| formula | case | functional | net spin on all the Ga atoms [electrons] | net spin on all the Mg atoms [electrons] | net spin on all the O atoms [electrons] | net spin on all the Zn atoms [electrons] |
|---|---|---|---|---|---|---|
| monoclinic Ga2O3 | zinc-magnesium pair (ZnGa–MgGa), defect charge -1, S = 1/2, Ga positions (4 × O, d_avg = 1.84 Å) and (6 × O, d_avg = 2.00 Å), ~C1 point symmetry | r²SCAN on HSE06 geometries | -0.02 | 0.00 | 1.01 | 0.01 |